Simulation summary

r²SCAN+U gives Ca₂YWO₆ (#12) a CBM effective mass of 1.20 m0.